{"formula": "rubidium zirconium palladium arsenide Rb2ZrPdAs2", "sg": "P-4m2", "xc": "r2SCAN+rVV10", "formation energy [eV per atom]": -0.82}
{"formula": "Cs7S4I8", "sg": "C222", "xc": "r2SCAN+rVV10", "formation energy [eV per atom]": -1.30}
{"formula": "iridium copper zinc boride Ir5CuZn2B2", "sg": "P4/mbm", "xc": "r2SCAN", "formation energy [eV per atom]": -0.18}
{"formula": "lanthanum silicide La4Si3", "sg": "P-1", "xc": "r2SCAN", "formation energy [eV per atom]": -0.69}
{"formula": "lead cadmium titanium oxide PbCd5Ti7O20", "sg": "P1", "xc": "LDA", "formation energy [eV per atom]": -2.59}
{"formula": "thallium lead tantalum oxide TlPb2Ta3O10", "sg": "P4/mmm", "xc": "r2SCAN", "formation energy [eV per atom]": -2.46}
{"formula": "Cs2AlBS4", "sg": "Fddd", "xc": "r2SCAN+rVV10", "formation energy [eV per atom]": -1.25}
{"formula": "In2HSe3Cl", "sg": "Cm", "xc": "r2SCAN+rVV10", "formation energy [eV per atom]": -0.60}